| formula | symmetry | expt. | method | result |
|---|---|---|---|---|
| orthorhombic K2PtS2 | Immm | - | GW (G₀W₀@r2SCAN) | calculated band gap 2.8 eV |
| tetragonal URh2Si2 | I4/mmm | - | PBE | net spin moment 0.0 μ_B/atom |
| Ba2CuPdO4 | Amm2 | - | r2SCAN | calculated band gap 0.7 eV |
| InAsF6 | R-3m | - | r2SCAN | volume per atom 16 Å3/atom |
| cubic Rb3SiF7 | Pm-3m | - | r2SCAN | formation energy per atom -3.3 eV/atom |
| orthorhombic strontium tungstate | Cmcm | SrWO4 (scheelite, I41/a): density = 6.354 g/cm³ | PBE | crystallographic density Dx 5.33 g/cm^3; energy relative to competing phases 46 meV/atom; cohesive energy per atom 6.39 eV/atom |
| orthorhombic CaB2O2F4 | Fdd2 | - | PBE | net spin moment 0.0 μ_B/atom |
| rhombohedral PrNdN2 | R-3m | - | r2SCAN+rVV10 | volume per atom 17 Å3/atom |